Computed values

[r2SCAN meta-GGA] Sr(AsF3)(AsF6)2 (#19): energy above the ground-state hull = 0.0 meV/atom, cohesive energy per atom = 3.88 eV/atom, density = 3.18 g/cm3
[r2SCAN+rVV10] C5H12BrNO (#11): hole effective mass along [001] = 2.9 mₑ, effective mass of holes in the b direction = 10 mₑ, effective mass of holes normal to the (100) plane = 23 mₑ
[r2SCAN+rVV10] LaSn2Sb2 (#63): plasma frequency = 3.88 eV, root mean square (RMS) electron velocity on the Fermi surface = 7.34 ×10⁵ m/s, bulk resistivity × electron mean free path = 26.8 ×10⁻¹⁶ Ω m², minimum plasma energy ħω_p = 1.42 eV, maximum plasma frequency = 4.86 eV, electrical resistivity times electron mean free path (ρ·λ) for transport along the best axis = 17.9 ×10⁻¹⁶ Ω m²
[r2SCAN+U] Ba2BiCu3O6 (P4/mmm): calculated band-gap energy = 0.7 eV
[r2SCAN+rVV10] C8H12O8Si (#114): CBM effective mass = 2.60 mₑ
[r2SCAN+rVV10] Ba2SrGeO (P4/mmm): Vzz(O) = 1.92 ×10²¹ V/m², EFG asymmetry parameter η at the O site = 0.00, O quadrupolar coupling magnitude = 1.19 MHz, highest ν_NQR(O) = 0.356 MHz
[r2SCAN+rVV10] C24H10Cl4N2 (#15): C 2p electron count per atom (filled states) = 2.6, mean energy of the filled carbon 2p states measured from the valence band edge = -5.36 eV, H 1s electron count per atom (filled states) = 0.7, mean energy of the filled hydrogen 1s states measured from the valence band edge = -6.15 eV, N 2p electron count per atom (filled states) = 3.5, mean energy of the filled nitrogen 2p states measured from the valence band edge = -4.24 eV
[r2SCAN meta-GGA] ZrTaC (#156): total spin moment (SOC included) = 0.57 μB per formula unit
[r2SCAN meta-GGA] TiIr4Zn2Ge (P4/mmm): N(EF) = 0.26 per eV per atom
[r2SCAN+rVV10] RbBiSnS3 (P21/m): mean atomic volume = 29 A^3/atom
[r2SCAN+rVV10] Li2BaGeTeS3 (#8): average QTAIM charge of Li = 0.89 e, average QTAIM charge of Ba = 1.48 e, average QTAIM charge of Ge = 1.22 e, average QTAIM charge of Te = -0.94 e, average QTAIM charge of S = -1.18 e
[r2SCAN meta-GGA] La3Pt4Cu2 (#12): modulus of rigidity = 18.5 GPa, elastic modulus = 52.2 GPa, ν = 0.41, density = 11.2 g/cm3, bulk modulus under hydrostatic loading = 95.5 GPa, universal elastic anisotropy (AU) = 2.2
[r2SCAN meta-GGA] TlCu(SO4)2 (#147): calculated min. direct gap = 0.74 eV, calculated band gap in the presence of spin-orbit coupling = 0.66 eV
[r2SCAN meta-GGA] Ir4Ag2B3 (#38): small-sphere absorption in water over the 400–700 nm range = 14 μm²/μm³, small-sphere absorption in water over the 700–1350 nm range = 7.1 μm²/μm³
[r2SCAN meta-GGA] YAuSi (#71): Y 4d electron count per atom (filled states) = 2.1, normalized first moment of the occupied Y 4d projected density of states about EF = -2.84 eV, Au 5d electron count per atom (filled states) = 9.5, normalized first moment of the occupied Au 5d projected density of states about EF = -5.62 eV, Si 3p electron count per atom (filled states) = 3.2, normalized first moment of the occupied Si 3p projected density of states about EF = -3.43 eV
[r2SCAN meta-GGA] K3PaGe2O8 (#164): average Bader volume per K atom = 19.4 Å³, average Bader volume per Pa atom = 15.4 Å³, average Bader volume per Ge atom = 8.4 Å³, average Bader volume per O atom = 17.1 Å³